[RPBE//r²SCAN+rVV10] LaF3(0001), ligand transfer F* + B(CH3)3 → CH3* + BF(CH3)2, which hands CH3 to a top La atom (originally bonded to 9 F), in-plane supercell area: 1.33 nm2 (remark: r2SCAN+rVV10 missed its lab check on barriers; a higher saddle may lie on the way; a lower path may exist; the barrier may be largely the molecule's release from another site; the saddle covers only a later part of the step): activation energy Ea, referenced to the adsorbed state = 1.76 eV, ΔETS (relative to the separated reactants) = 2.23 eV, overall barrier including desorption (largest rise from any state to a later one) = 2.23 eV
[rev-vdW-DF2//r²SCAN+rVV10] 5-coordinate surface site on α-AlF3(01-12), ligand transfer F* + AlCl(CH3)2 → Cl* + AlF(CH3)2, which hands Cl to a top Al atom (originally bonded to 5 F), in-plane supercell area: 1.92 nm2 (remark: r2SCAN+rVV10 missed its lab check on barriers; a lower path may exist; no saddle was found; the ligand ends on another atom): activation energy Ea, referenced to the adsorbed state = 2.03 eV
[RPBE//r²SCAN+rVV10] hydroxylated anatase TiO2(001) with 4.7 terminal OH/nm², reaction O-H* + O-TiBr3* → (O)2TiBr2* + HBr (later ligand exchange; following O-H* + TiBr4 → O-TiBr3* + HBr; the grafted Ti is bonded to one O and one OH of the surface), 1.28 nm² simulation cell (remark: r2SCAN+rVV10 missed its lab check on barriers): forward reaction barrier, Ea,fwd = 0.34 eV, reverse barrier from the adsorbed products = 0.36 eV
[rev-vdW-DF2//r²SCAN+rVV10] Ge(100)(2×1) with two H atoms per dimer (one on each Ge), etch step (*Ge)2(*GeH)Ge(OCH3) + HF(g) → (*Ge)2GeF(OCH3) + *GeH2 (HF breaking the Ge-Ge dimer bond), lateral cell size: 1.28 nm² (remark: r2SCAN+rVV10 missed its lab check on barriers): forward barrier from the adsorbed state = 1.37 eV, ΔETS vs. isolated reactants = 0.80 eV, reverse activation barrier = 1.28 eV
[ωB97M-V//r²SCAN+rVV10 with a CCSD(T) cluster correction] α-quartz SiO2(0001) carrying 9.7 F per nm², etch step (*O)2SiF2 + Cl2(g) → (*O)SiClF2 + *OCl (Cl2 breaking the Si-O back bond), in-plane supercell area: 1.44 nm2 (remark: r2SCAN+rVV10 missed its lab check on barriers; a lower path may exist): activation energy Ea, referenced to the adsorbed state = 3.28 eV, ΔETS (relative to the separated reactants) = 3.09 eV, reverse activation barrier, Ea,rev = 1.13 eV, max_(i<j) (Ej − Ei) along the reaction path = 3.28 eV
[HSE06-D3(BJ)//r²SCAN+rVV10] Si(100)-(2×1), with one OH and one H on each dimer, and every OH on the same side of the row, reaction O-H* + Ta(NMe2)5 → O-Ta(NMe2)4* + HNMe2 (first ligand exchange), 1.18 nm² cell (remark: r2SCAN+rVV10 missed its lab check on barriers): forward barrier from the adsorbed state = 0.05 eV, ΔETS (vs. separated reactants) = -0.87 eV, reverse barrier from the adsorbed products = 1.46 eV, overall energy barrier including desorption (largest rise from any state to a subsequent one) = 0.85 eV
[ωB97M-V//r²SCAN+rVV10] monoclinic ZrO2(-111) with a bridging hydroxyl coverage of 4.5 OH/nm², reaction O-H* + Ta(NtBu)(NEt2)3 → O-Ta(NtBu)(NEt2)2* + HNEt2 (first ligand exchange), 1.33 nm² simulation cell (remark: r2SCAN+rVV10 missed its lab check on barriers; a barrierless path may exist): Ea (relative to the adsorbed state) = 0.04 eV, energy of the transition state above the separated reactants = -1.68 eV, reverse barrier from the adsorbed products = 1.14 eV, overall energy barrier including desorption (largest rise from any state to a later one) = 0.48 eV
[rev-vdW-DF2//r²SCAN+rVV10] otherwise adsorbate-free InN(10-10) surface, reaction Al(CH3)3(g) + NH2* → NH(Al(CH3)2)* + CH4(g) (exchange with a surface group; the two bonds swap partners) at a surface In atom, H on an adjacent N, 1.61 nm² surface cell (remark: not checked against measurements; the surface rearranged as it relaxed): Ea (relative to the adsorbed state) = 1.43 eV, energy of the transition state above the separated reactants = -0.95 eV, reverse barrier from the adsorbed products = 1.56 eV
[HSE06-D3(BJ)//r²SCAN+rVV10] CuCl(110), ligand transfer Cl* + Hdmae → dmae* + HCl (dmae = 2-dimethylaminoethoxide), which hands dmae to a top Cu atom (originally bonded to 3 Cl), in-plane supercell area: 1.60 nm2 (remark: r2SCAN+rVV10 missed its lab check on barriers; a bond has opened before the start, over an unknown barrier; a lower path may exist; other bonds change too; the saddle may be that of another motion; the whole slab distorted, so it may not be the real surface): activation energy Ea, referenced to the adsorbed state = 2.10 eV
[HSE06-D3(BJ)//r²SCAN+rVV10] bare GaAs(110), etch step (*As)2(*AsCl)GaCl → the surface without it + GaCl(g) (GaCl leaving; once the site has reacted with 1 Cl2), 1.35 nm² cell (remark: not checked against measurements; a spin crossing wasn't calculated; a structure isn't fully relaxed; it's only for a move to another site; its electronic state is in doubt; the saddle may be that of another motion): kinetic barrier = 2.70 eV, reverse barrier from the adsorbed products = 1.02 eV
[HSE06-D3(BJ)//r²SCAN+rVV10] hydroxylated hexagonal La2O3(0001) surface with 10.0 OH/nm², reaction O-H* + O-Ta(NMe2)4* → (O)2Ta(NMe2)3* + HNMe2 (later ligand exchange; following O-H* + Ta(NMe2)5 → O-Ta(NMe2)4* + HNMe2; the grafted Ta is bonded to one O of the surface), 1.20 nm² simulation cell (remark: r2SCAN+rVV10 missed its lab check on barriers): forward reaction barrier, Ea,fwd = 0.33 eV, reverse activation energy from an intermediate = 0.25 eV
[rev-vdW-DF2//r²SCAN+rVV10] clean InP(110) surface, etch step (*F)(*P)(*PF)2InF2 → the surface without it + InF3(g) (InF3 leaving; once the site has reacted with 3 F2), in-plane supercell area: 1.47 nm2 (remark: not checked against measurements; a lower path may exist; it's only for a move to another site; the saddle may be that of another motion): ΔE‡ = 0.60 eV, reverse activation energy from an intermediate = 0.62 eV